Task: estimate the DFT (r2SCAN) result for TmV6Sn6 in P6/mmm.
Answer: resistivity times mean free path along worst axis 51.1 ×10⁻¹⁶ Ω m²

Task: estimate the DFT (r2SCAN) result for LaAu7Ga5 in Imm2.
Answer: resistivity times mean free path along worst axis 31.4 ×10⁻¹⁶ Ω m²

Q: What does DFT (r2SCAN) give for CaPd7Ge2 in I4/mmm?
A: The resistivity times mean free path along worst axis is 25.2 ×10⁻¹⁶ Ω m².

Q: What does DFT (r2SCAN) give for YAu2Ga4 in Pnma?
A: The resistivity times mean free path along worst axis is 49.1 ×10⁻¹⁶ Ω m².

Task: estimate the DFT (r2SCAN) result for Ba2Ga2Al3 in C2/m.
Answer: resistivity times mean free path along worst axis 57.2 ×10⁻¹⁶ Ω m²

Task: estimate the DFT (r2SCAN) result for NiInZrS3 in P21/m.
Answer: resistivity times mean free path along worst axis 312 ×10⁻¹⁶ Ω m²

Task: estimate the DFT (r2SCAN) result for NaPd6Si4 in P-6m2.
Answer: resistivity times mean free path along worst axis 28.0 ×10⁻¹⁶ Ω m²

Task: estimate the DFT (r2SCAN) result for VCo9Al2 in P4/mmm.
Answer: resistivity times mean free path along worst axis 27.7 ×10⁻¹⁶ Ω m² and spin polarisation of current 9 %

Q: What does DFT (r2SCAN) give for MnPt3Al in C2/c?
A: The resistivity times mean free path along worst axis is 21.6 ×10⁻¹⁶ Ω m².

Q: What does DFT (r2SCAN) give for MgHfRh2 in P4/mmm?
A: The resistivity times mean free path along worst axis is 39.1 ×10⁻¹⁶ Ω m².

Task: estimate the DFT (r2SCAN) result for ordered Zr1.5Ti0.5Zn in Cmmm.
Answer: resistivity times mean free path along worst axis 21.6 ×10⁻¹⁶ Ω m²

Task: estimate the DFT (r2SCAN) result for Ca2Ru2Rh3B4 in Fmmm.
Answer: resistivity times mean free path along worst axis 23.8 ×10⁻¹⁶ Ω m²